Simulation summary

Compound	Case	Method	Remark	Oxygen K-edge photoabsorption cross section at peak 1 of 3 [Mb]	Absolute height of the 2nd of 3 peaks in the oxygen K-edge absorption spectrum [Mb]	O K-edge absorption cross section at the 3rd of 3 peaks [Mb]
amorphous In-Ga-Zn oxide (In:Ga:Zn = 1:4:1)	O atom (neighbours Ga at 1.85 Å (which has 4 O), Ga at 1.94 Å (4 O), In at 2.14 Å (5 O)), defect-free, quenched sample 6, 1 eV broadening, energy scale calibrated to ZnO's measured peak	r²SCAN with a full core hole	not checked against measurements; a learned potential made the glass	1.19	1.00	0.38